Simulation summary

a-SiO2 with 4.1 F/nm², ligand transfer F* + SiCl3(CH3) → Cl* + SiFCl2(CH3), which hands Cl to a top Si atom (originally bonded to 3 O and 1 F), 1.45 nm² supercell | r²SCAN+rVV10 (remark: one patch of a glass that a learned potential made; the surface is metastable, as it has a lower form) | zero-point correction to the activation barrier (from the adsorbed state) -0.01 eV | zero-point correction to the transition-state energy (relative to the separated reactants) 0.00 eV | zero-point correction to the adsorption energy before reaction 0.01 eV | zero-point correction to the reaction energy (from the separated reactants to the separated products) -0.01 eV
β-Si3N4(0001) slab with 6.0 NH2 and 6.0 NH surface sites per nm², reaction N-SiBr3* + NH3 → N-SiBr2(NH2)* + HBr (co-reactant's ligand exchange; following N-H* + SiBr4 → N-SiBr3* + HBr; the grafted Si is bonded to one NH of the surface), cell area 1.50 nm² | r²SCAN+rVV10 | zero-point correction to the activation barrier (from the adsorbed state) -0.09 eV | zero-point correction to the transition-state energy (relative to the separated reactants) 0.09 eV | zero-point correction to the adsorption energy before reaction 0.18 eV | zero-point correction to the reaction energy (from the separated reactants to the separated products) -0.07 eV